{"compound": "a-HfO2-coated a-InGaZn4O7", "system": "Zn atom (bonded to 3 O at 1.95 to 2.00 Å; 2.2 Å from the defect's centre; 1.5 Å into the amorphous InGaZn4O7 from the interface) at an O vacancy with added 2 H (charge +4; 0.5 Å into the amorphous InGaZn4O7 from the interface) in a stack", "method": "PBEsol ΔSCF on HSE06 geometries", "remark": "atoms' shifts narrowly missed their lab check; one small model of the interface; includes a wider rearrangement of the stack; an unsure alignment; atoms move off their sites; the passivant doesn't stay bonded at the defect; the defect has rebonded away from its first site", "Zn 2p BE shift (reference: mean peak position inside the amorphous InGaZn4O7, defect absent) [eV]": 0.67, "Zn 2p initial-state shift with respect to the average binding energy in the interior of the amorphous InGaZn4O7 without the defect [eV]": 0.60, "Zn 2p CLS, screening part (ref. mean line inside defect-free a-InGaZn4O7) [eV]": 0.07}
{"compound": "amorphous Al2O3 on amorphous InGaZnO4", "system": "Zn atom (bonded to 4 O at 1.87 to 2.16 Å; 2.3 Å from the defect's centre; 0.8 Å into the amorphous InGaZnO4 from the interface) at an O vacancy (charge +2; 0.2 Å into the amorphous InGaZnO4 from the interface) in a stack", "method": "r2SCAN ΔSCF on HSE06 geometries", "remark": "atoms' shifts narrowly missed their lab check; one small model of the interface; includes a wider rearrangement of the stack", "Zn 2p BE shift (reference: mean peak position inside the amorphous InGaZnO4, defect absent) [eV]": 0.53}
{"compound": "Ga-Zn-O in the amorphous phase (Ga:Zn at. ratio 5:1)", "system": "Zn atom (neighbours O at 1.99, 2.01, 2.04, 2.06 and 2.36 Å; nearest metal Ga at 2.97 Å; 3.09 Å from the defect) at interstitial H (charge +1; as a hydroxyl; nearest metals Ga at 2.4 Å, Ga at 2.4 Å, Ga at 2.5 Å, Ga at 2.9 Å and Zn at 3.1 Å)", "method": "r2SCAN ΔSCF", "remark": "not checked against measurements; a learned potential made the glass; without the cell's charged background, about 0.2 eV higher per unit of positive charge", "Zn 2p core-level binding energy shift relative to the Zn average in the defect-free film [eV]": 0.21}
{"compound": "amorphous phase of In-Ga-Zn-O with 3:1:1 cation stoichiometry", "system": "nearest metal to an H on metal at an O vacancy holding two H (charge 0)", "method": "r2SCAN ΔSCF", "remark": "not checked against measurements; a learned potential made the glass; some sites aren't minima in HSE06; some sites include a lasting rearrangement of the glass", "Zn 2p BE shift vs. the defect-free film's Zn mean (average of 7 Zn sites) [eV]": 0.09, "minimum Zn 2p core-level shift (CLS) across 7 Zn sites, referenced to the mean Zn binding energy in the defect-free film [eV]": -0.21, "Zn 2p chemical shift with respect to the average Zn 2p binding energy in the defect-free film, highest of 7 sites where that atom is zinc [eV]": 0.50, "1σ of the Zn 2p CLS (N = 7 sites with Zn as that atom) [eV]": 0.23}
{"compound": "amorphous Ga-Zn oxide (Ga:Zn = 2:1)", "system": "Zn atom (with a share of the trapped electrons; neighbours O at 1.95, 1.98 and 2.06 Å; nearest metal Ga at 2.31 Å; 2.45 Å from the defect) at interstitial H (charge -1; as a hydroxyl; nearest metals Zn at 2.2 Å, Zn at 2.5 Å, Ga at 2.5 Å, Ga at 2.7 Å and Ga at 2.7 Å)", "method": "HSE06 ΔSCF on r2SCAN geometries", "remark": "not checked against measurements; a learned potential made the glass; the structure isn't a minimum in HSE06; metals trap two of the electrons; includes a lasting rearrangement of the glass; without the cell's charged background, about 0.2 eV higher per unit of positive charge", "Zn 2p core-level binding energy shift relative to the Zn average in the defect-free film [eV]": -0.47}
{"compound": "amorphous phase of In-Ga-Zn-O with 1:1:2 cation stoichiometry", "system": "Zn atom (neighbours O at 1.99, 2.00 and 2.01 Å; H at 1.60 Å; nearest metal Zn at 2.66 Å; 1.6 Å from the defect) at interstitial H (charge -1; as H on metal; nearest metals Zn at 1.6 Å, Zn at 1.9 Å, Ga at 2.5 Å, Zn at 2.6 Å and Ga at 3.0 Å)", "method": "HSE06 ΔSCF on r2SCAN geometries", "remark": "not checked against measurements; a learned potential made the glass; usually not the lowest form at this charge; without the cell's charged background, about 0.2 eV higher per unit of positive charge", "Zn 2p core-level binding energy shift relative to the Zn average in the defect-free film [eV]": 0.00}
{"compound": "model 2 of an amorphous SiO2 film on amorphous InGaZnO4", "system": "Zn atom (bonded to 4 O at 1.93 to 2.15 Å; 3.7 Å from the defect's centre; 1.1 Å into the amorphous InGaZnO4 from the interface) at an O vacancy with added H (charge +3; 2.4 Å into the amorphous InGaZnO4 from the interface) in a stack", "method": "PBEsol ΔSCF on HSE06 geometries", "remark": "atoms' shifts narrowly missed their lab check; one small model of the interface; includes a wider rearrangement of the stack; an unsure alignment; atoms move off their sites; the passivant doesn't stay bonded at the defect", "Zn 2p BE shift (reference: mean peak position inside the amorphous InGaZnO4, defect absent) [eV]": 0.43, "Zn 2p initial-state shift with respect to the average binding energy in the interior of the amorphous InGaZnO4 without the defect [eV]": 0.21, "Zn 2p CLS, screening part (ref. mean line inside defect-free a-InGaZnO4) [eV]": 0.22}
{"compound": "In-Zn-O in the amorphous phase (In:Zn at. ratio 1:1)", "system": "Zn atom (neighbours O at 1.91, 1.95 and 1.99 Å; H at 1.64 Å; nearest metal Zn at 2.62 Å; 1.64 Å from the defect) at interstitial H (charge -1; as H on metal; nearest metals Zn at 1.6 Å, Zn at 1.7 Å, In at 3.3 Å, Zn at 3.5 Å and In at 3.6 Å)", "method": "HSE06 ΔSCF on r2SCAN geometries", "remark": "not checked against measurements; a learned potential made the glass; usually not the lowest form at this charge; without the cell's charged background, about 0.2 eV higher per unit of positive charge", "Zn 2p core-level binding energy shift relative to the Zn average in the defect-free film [eV]": -0.45}